Calculated properties

| formula | space group | system | functional | remark | result |
|---|---|---|---|---|---|
| ZrTi2AgN | P4/mmm | - | DFT (LDA) | - | lowest optical phonon at the zone centre (negative if imaginary) 121.1 cm⁻¹ |
| 2H-ScCuO2 | P63/mmc | - | DFT-PBEsol | - | lowest optical phonon at the zone centre (negative if imaginary) 50.33 cm⁻¹; mean electronic relative permittivity 6.099; long-wavelength refractive index (mean over directions) 2.470; birefringence (extraordinary less ordinary index) -0.164 |
| Pb3Sn3SeS5 | Cm, No. 8 | +1.5% biaxial strain in the (100) plane | DFT (r2SCAN) | - | lowest optical phonon at the zone centre (negative if imaginary) 37.19 cm⁻¹ |
| Au-Sn compound Au7Sn | Fm-3m, No. 225 | - | DFT-PBEsol | - | lowest optical phonon at the zone centre (negative if imaginary) 38.77 cm⁻¹; electron-phonon coupling constant λ 0.429; electrons' mean free path at 300 K 9.403 nm |
| V6MoRh | Cmmm | - | hybrid DFT (HSE06) | - | lowest optical phonon at the zone centre (negative if imaginary) 188.1 cm⁻¹ |
| Ag3TiF7 (silver titanium fluoride) | R3m, No. 160 | -2% uniaxial strain along [11-20] | DFT (r2SCAN) | - | lowest optical phonon at the zone centre (negative if imaginary) 62.76 cm⁻¹; mean electronic relative permittivity 3.454; long-wavelength refractive index (mean over directions) 1.859 |
| InGaN2 | P3m1 | at 1.5 GPa | DFT (r2SCAN) | - | lowest optical phonon at the zone centre (negative if imaginary) 105.8 cm⁻¹; mean lattice thermal conductivity at 300 K 85.90 W/(m K); lattice thermal conductivity across the c axis at 300 K 93.75 W/(m K); lattice thermal conductivity along the c axis at 300 K 70.21 W/(m K); mean lattice thermal conductivity at 300 K with a single isotope of each element 90.14 W/(m K) |
| L12 CrPt3 | - | +0.75% biaxial strain in the (110) plane | PET-OMat-S (machine-learned potential) | - | lowest optical phonon at the zone centre (negative if imaginary) 107.3 cm⁻¹ |
| LaCuSnS3 (lanthanum copper tin sulfide) | P21/m, No. 11 | +1% biaxial strain in the (001) plane | DFT-PBEsol | - | lowest optical phonon at the zone centre (negative if imaginary) 45.20 cm⁻¹; mean electronic relative permittivity 9.337; long-wavelength refractive index (mean over directions) 3.056 |
| VGa | Cmcm | -1.5% biaxial strain in the (001) plane | CHGNet 0.3.0 (machine-learned potential) | - | lowest optical phonon at the zone centre (negative if imaginary) 63.35 cm⁻¹ |
| GaAl2P3 | I-4m2 | - | DFT-PBEsol | - | lowest optical phonon at the zone centre (negative if imaginary) 106.8 cm⁻¹; mean lattice thermal conductivity at 300 K 39.30 W/(m K); lattice thermal conductivity across the c axis at 300 K 43.80 W/(m K); mean lattice thermal conductivity at 300 K with a single isotope of each element 40.11 W/(m K) |
| Al2CO | R-3m, No. 166 | - | DFT (r2SCAN) | - | lowest optical phonon at the zone centre (negative if imaginary) 156.3 cm⁻¹; mean lattice thermal conductivity at 300 K 15.19 W/(m K); lattice thermal conductivity across the c axis at 300 K 15.79 W/(m K); lattice thermal conductivity along the c axis at 300 K 14.01 W/(m K); mean lattice thermal conductivity at 300 K with a single isotope of each element 15.21 W/(m K) |
| CdSnSe2 (cadmium tin selenide) | P4/mmm, No. 123 | - | PET-OMat-S (machine-learned potential) | - | lowest optical phonon at the zone centre (negative if imaginary) 17.71 cm⁻¹ |
| NaLiMgSe2 | I-4m2 | - | DFT-PBEsol | doubtful: two programs disagree under PBEsol | lowest optical phonon at the zone centre (negative if imaginary) 65.10 cm⁻¹ |
| In2AlNSb2 | P3m1, No. 156 | - | DFT-PBEsol | - | lowest optical phonon at the zone centre (negative if imaginary) 27.54 cm⁻¹; resistivity from phonons at 300 K (in the basal plane) 90.08 μΩ cm; resistivity from phonons at 300 K (along c) 180.8 μΩ cm; electron-phonon coupling constant λ 0.465; electrons' mean free path at 300 K 5.077 nm |
| ordered HfAuIn0.25Ga0.75 | P-43m, No. 215 | at 1 GPa | DFT-PBEsol | - | lowest optical phonon at the zone centre (negative if imaginary) 81.31 cm⁻¹ |